Computed values

r²SCAN+rVV10 predicts that BaLaSe2F (P4/nmm) has a hole mass (in the ab plane) of 1.2 m_e.
r²SCAN+SOC gives CdZn4Se5 (P3m1) a valence spin splitting of 0.00 meV and a conduction spin splitting of 0.00 meV.